Simulation summary

Crystal, Space group, Case, Theory, Remark, Result
AlAs, "F-43m, cubic", "(111) CTB, rotation twin, stretched equally by 2% along both in-plane directions", r²SCAN, -, dilatation normal to the fault plane 0.015 Å; change in electron potential energy across the fault in the direction of the cation face 0.034 eV
GaAs, "P6_3mc, hexagonal", "inversion domain boundary described by Holt's model, with (10-10) boundary plane,", r²SCAN, -, dilatation normal to the fault plane 0.051 Å
InP, "P6_3mc, hexagonal", T2-type planar fault (I3) lying on (0001), r²SCAN, -, dilatation normal to the fault plane -0.018 Å; change in electron potential energy across the fault in the direction of the cation face -0.031 eV
AlN, P63mc, "inversion domain boundary of the type IDB* on (10-10), with 10×10²⁰ free electrons per cm³", r²SCAN, -, dilatation normal to the fault plane 0.033 Å
SiC, "P6_3mc, hexagonal", "two-layer Shockley-type stacking fault with the Zhdanov sequence (6,2) on (0001), 4H structure, Zhdanov numbers read going to the Si-terminated face, 2×10²⁰ valence-band holes per cubic centimetre", r²SCAN, -, dilatation normal to the fault plane -0.016 Å
ZnS, F-43m, "antiphase boundary on (110), after sliding sideways from the ideal structure, with 10×10²⁰ free electrons per cm³", r²SCAN, -, dilatation normal to the fault plane 0.381 Å
BN, "F-43m, cubic", "intrinsic stacking fault (ISF) on (111), normal strain of −3% across the plane (negative = compressive), σ⊥ held at the resulting value and its work included", r²SCAN, -, dilatation normal to the fault plane 0.042 Å; change in electron potential energy across the fault in the direction of the cation face 0.091 eV
the I2 stacking fault on (0001) in a random hcp Ru0.917Al0.083 alloy, -, without segregation, r²SCAN, rough, normal expansion of the fault 0.07 Å